When RhCoZnGa in F-43m, cubic is calculated with r2SCAN, the D(E) averaged from about 0.4 eV below to about 0.4 eV above E_F is 0.478 states/eV per atom. When the point defect Pd_Au in ZrAuCu in P-6m2, hexagonal (11.1% Pd substitution) is calculated with r²SCAN+rVV10, the D(E) averaged from about 0.4 eV below to about 0.4 eV above E_F is 0.618 states/eV per atom. When the point defect Au_Cu (site 3 of 4) in NiCu3 in R-3m, rhombohedral (16.7% Au substitution) is calculated with LDA, the D(E) averaged from about 0.4 eV below to about 0.4 eV above E_F is 0.700 states/eV per atom. We ran r²SCAN+D3(BJ)-ATM on the point defect C_S in luzonite Cu3AsS4 (1/16 substitution) and found that its D(E) averaged from about 0.4 eV below to about 0.4 eV above E_F is 0.311 states/eV per atom.